DFT results

| formula | system | functional | remark | result |
|---|---|---|---|---|
| surface reaction SiOC(CF3)(CHC(CF3)(O))(ads) → hfac(ads) + Si(ads) on Ir(100) | hfac: hexafluoroacetylacetonate | optB88-vdW//rev-vdW-DF2 | the same calculation in rev-vdW-DF2 missed its lab check | forward barrier Ea,fwd, referenced to the adsorbed reactant 0.40 eV |
| reaction Al(N(CH3)2)(iPr-amd)* → Al(iPr-amd)* + N(CH3)2* on Al-terminated NiAl(100) | iPr-amd: N,N'-diisopropylacetamidinate | rev-vdW-DF2 | this method missed its lab check | forward barrier Ea,fwd, referenced to the adsorbed reactant 0.85 eV |
| ring ligand loss from adsorbed Mo(cyclo[CCHCHCHCH]) to give Mo* and cyclo[CCHCHCHCH]* on the Si termination of Mo5Si3(110) | - | r2SCAN+rVV10//rev-vdW-DF2 | the same calculation in rev-vdW-DF2 missed its lab check; a much lower path may exist; DFT didn't follow the whole path | forward barrier Ea,fwd, referenced to the adsorbed reactant 2.92 eV |
| Al(CH3)Cl2* → Al(CH3)Cl* + Cl* over the clean Al-terminated D023-ZrAl3(110) surface | - | optB88-vdW//rev-vdW-DF2 | the same calculation in rev-vdW-DF2 missed its lab check | forward barrier Ea,fwd, referenced to the adsorbed reactant 0.14 eV; apparent activation barrier, referenced to the gas-phase reactant -1.78 eV |